Computed values

LAK with a full core hole on r2SCAN geometries predicts that a random O atom in amorphous 1:1:4 indium-gallium-zinc oxide (in the absence of defects) (remark: such values missed their lab check; a learned potential made the glass) has a site-averaged O K-edge NEXAFS centroid for the 11 atoms with a first coordination shell of 1 Ga and 2 Zn (528–548 eV window, 1 eV broadening, calibrated to the experimental peak position of ZnO) of 538.58 eV, a site-averaged O K-edge NEXAFS centroid for the 3 atoms with a first coordination shell of 2 In and 2 Zn (528–548 eV window, 1 eV broadening, calibrated to the experimental peak position of ZnO) of 538.26 eV, an E_centroid (O K-edge XAS, 528–548 eV, 1 eV broadening, calibrated to expt. ZnO peak, avg. of the 3 sites bonded to 1 In + 2 Ga + 1 Zn) of 538.72 eV, an E_centroid (O K-edge XAS, 528–548 eV, 1 eV broadening, calibrated to expt. ZnO peak, avg. of the 6 sites bonded to 1 In + 1 Ga + 1 Zn) of 538.47 eV and an E_centroid (O K-edge XAS, 528–548 eV, 1 eV broadening, calibrated to expt. ZnO peak, avg. of the 4 sites bonded to 1 In + 1 Ga + 2 Zn) of 538.53 eV.